Formula  System  Method  Remark  Result
reaction Ru(cod)(CO)3* → Ru(cod)(CO)2* + CO* on Ru(0001) precovered with 7.5 NH per nm²  1.59 nm² cell, cod: 1,5-cyclooctadiene  r2SCAN+rVV10//rev-vdW-DF2  the same calculation in rev-vdW-DF2 missed its lab check on clean surfaces' barriers; the layer has a lower arrangement that the search missed  transition-state energy referenced to the vapor-phase reactant -3.77 eV
β-Si3N4(0001) with 6.0 NH2 and 6.0 NH per nm²  reaction N-H* + N-Si(NH2)3* → (N)2Si(NH2)2* + NH3 (condensation; following N-H* + SiCl4 → N-SiCl3* + HCl and then N-SiCl3* + NH3 → N-SiCl2(NH2)* + HCl and then N-SiCl2(NH2)* + NH3 → N-SiCl(NH2)2* + HCl and then N-SiCl(NH2)2* + NH3 → N-Si(NH2)3* + HCl; the grafted Si is bonded to one NH of the surface), 1.50 nm² cell  transition-state theory on r2SCAN+rVV10  not checked against measurements; a higher saddle may lie on the way  lg(k/s⁻¹) for passage through the transition state at 100 °C -16.3; lg(k/s⁻¹) for passage through the transition state at 200 °C -10.4; lg(k/s⁻¹) for passage through the transition state at 300 °C -6.6; lg(k/s⁻¹) for passage through the transition state at 400 °C -3.9
substitutional Sb on a Si site at the C54 TiSi₂(001)/Ti-terminated TiN(111) coincidence interface  1 solute per 1.38 nm², 7:19 surface-cell coincidence, twist 4.2°, TiN strain -3.1% and -3.6%, axes set so that a < b < c  r²SCAN  not checked against measurements; an idealized interface, with no sites tried inside the TiN; may not be fully relaxed; the host has moments that may be an artifact; the interface was relaxed in a higher electronic state; the conductor would break within itself first  E_seg at the TiN fracture surface vs. a bulk TiSi₂ substitutional site (negative = bound) -2.61 eV
amorphous In-Zn oxide (In:Zn = 1:1)  In atom (bonded to 5 O; to 4 O without the defect; 2.53 Å from the defect) at an O vacancy holding two H (charge +2; as one H on metal and a hydroxyl; the missing O was bonded to 3 In; nearest metals In at 1.9 Å, In at 2.3 Å, In at 2.7 Å, Zn at 3.3 Å and Zn at 3.4 Å)  HSE06 on r2SCAN geometries  such values missed their lab check, which had only other elements; a learned potential made the glass; includes a lasting rearrangement of the glass  ¹¹⁵In quadrupolar coupling constant C_Q -288 MHz